Calculated properties

Crystal	Method	Remark	Static dielectric constant
amorphous Ge33Te61Se6	r²SCAN	a learned potential made the glass	29.4
amorphous 74.2ZrO2-19.5Ta2O5-6.3Sc2O3 (mol%)	r²SCAN	a learned potential made the glass	21.8
amorphous 41.8Nb2O5-58.2ZrO2 (mol%)	r²SCAN	a learned potential made the glass	22.2
amorphous 31.2Nb2O5-61.1HfO2-7.6Ta2O5 (mol%)	r²SCAN	a learned potential made the glass	19.2
amorphous Hf54Al21Nb16Si9 oxide	r²SCAN	a learned potential made the glass	15.4
amorphous Si19As15Se66	r²SCAN	a learned potential made the glass	8.11
amorphous Ge48Si16S36	r²SCAN	a learned potential made the glass	15.7
amorphous 83.3ZnO-12.5SnO2-4.2In2O3 (mol%)	r²SCAN	a learned potential made the glass	13.1
amorphous Si40B8C52 (2.400 g/cc)	r²SCAN	a learned potential made the glass	10.6
amorphous 29Al2O3-55.1TiO2-15.9La2O3 (mol%)	r²SCAN	a learned potential made the glass	17.1
amorphous 78.8SiO2-12.7La2O3-8.5Al2O3 (mol%)	r²SCAN	a learned potential made the glass	7.78
amorphous Hf39Zr39Ti22 oxide	r²SCAN	a learned potential made the glass	22.8
amorphous 50TiO2-50TeO2 (mol%)	r²SCAN	a learned potential made the glass	22.4
amorphous 20.1Ta2O5-39GeO2-31.2SiO2-9.7Nb2O5 (mol%)	r²SCAN	a learned potential made the glass	9.56
amorphous 58.6SiO2-26.4SrO-12.1Al2O3-2.9B2O3 (mol%)	r²SCAN	a learned potential made the glass	6.38
amorphous Si0.64Mg0.27Ca0.09O1.133N0.338	r²SCAN	a learned potential made the glass	8.81